First-principles data

Task: estimate the r2SCAN result for a Zn atom (bonded to 5 O; 3.63 Å from the defect) at an O vacancy holding one H (charge -1; as H on metal; the missing O was bonded to 1 Ga and 3 Zn; nearest metals Zn at 1.9 Å, Zn at 2.0 Å, Ga at 2.1 Å, Zn at 2.7 Å and Ga at 2.8 Å) in non-crystalline In–Ga–Zn oxide with [In]:[Ga]:[Zn] = 1:3:6 (remark: such values missed their lab check; a learned potential made the glass; metals trap two of the electrons, and in HSE06 such forms are almost never as stable as charge +1).
Answer: ⁶⁷Zn NMR quadrupolar coupling parameter C_Q 18.1 MHz and EFG asymmetry parameter η 0.44

Task: estimate the ωB97X-D3(BJ) result for the activated complex in the gas-phase protolytic reaction Rh(CH2CHCH2)(CO)2 + CH3C(O)OH → Rh(CH3C(O)O)(CO)2 + CH3CHCH2 (S = 0 pathway).
Answer: interatomic distance R(H-C) of the incipient bond 1.44 Å and Mayer bond order of the forming H-C bond 0.49

Task: estimate the PBEsol on HSE06 geometries result for Ni on the Si site in 3C-silicon carbide (F-43m) (3C polytype, charge +1, spin 1/2, about C3v symmetry, nucleus: Si with 4 C at 1.87 to 1.89 Å, 3.13 Å from the atom with the most spin, mean of 3 alike) (remark: the isotropic part lacks core polarization).
Answer: isotropic ²⁹Si hyperfine parameter A_iso -11.6 MHz and anisotropic ²⁹Si hyperfine constant b (A∥ = a + 2b) -1.99 MHz

Task: estimate the optB88-vdW//rev-vdW-DF2 result for C2H5_ad on the iridium (111) facet already bearing Cp ligands at a surface density of 1.9 nm⁻² (simulation cell of 1.61 nm² in the surface plane) (remark: the same calculation in rev-vdW-DF2 missed its lab check on clean surfaces; the layer has a lower arrangement that the search missed).
Answer: ΔE_form (ref. CH4(g) and H2(g)) 0.70 eV

Q: What does r2SCAN give for Ga at the Si site near the SiO2-on-Al0.25Ga0.75N polar-face interfaces (1.2 Å into the amorphous SiO2 from interface 2, the N face, (000-1), of Al0.25Ga0.75N against SiO2, at a site bonded to 1 N + 3 O, Fermi level at the VBM of Al0.25Ga0.75N, against α-Ga and Si) (remark: one site in one model; includes a wider rearrangement of the stack; not checked against measurements)?
A: The E^f (q = +1) is 2.63 eV.

Task: estimate the r2SCAN result for polar orthorhombic (Pca21) ZrO2 with Zn on 3.12% of the cation sites and compensating vacancies on 1.56% of the O sites (clamped to the polar phase's (001) plane at -2% biaxial strain, in its own lowest orientation, one quasi-random Zr31ZnO63 cell) (remark: not checked against measurements).
Answer: energy relative to the polar o-phase (Pca2_1) film -22.7 meV per formula unit

Q: What does HSE06 give for Mo on the Al site in corundum (aluminum oxide) (charge +1, spin 1, about C1 symmetry, nucleus: Al with 6 O at 1.85 to 1.98 Å, 3.55 Å from the atom with the most spin, mean of 2 alike) (remark: the isotropic part lacks core polarization)?
A: The a_iso(²⁷Al) is 5.21 MHz and the b(²⁷Al) = (A∥ − A_iso)/2 is 0.72 MHz.

Task: estimate the rev-vdW-DF2//r2SCAN+rVV10 result for the etch step (*N)2Si(OH)2 + H2O(g) + H2O(g) → (*N)Si(OH)3 + *NH + H2O(g) (H2O breaking the Si-N back bond, with a second H2O as the proton's relay; once the site has reacted with 1 H2O; the site also has a dative bond to *NH2) on OH/NH-terminated β-Si3N4(0001) (6.0 OH/nm², 6.0 NH/nm²) (periodic slab with a lateral area of 1.50 nm²) (remark: not checked against measurements; other bonds change too; the surface is metastable, as it has a lower form).
Answer: E(separated products) − E(separated reactants) at the best site found -1.73 eV